DFT results

ReMnPt4Ga2 in R-3m by r2SCAN (remark: doubtful: it includes the strain energy of another functional's geometry) => formation energy -0.25 eV/atom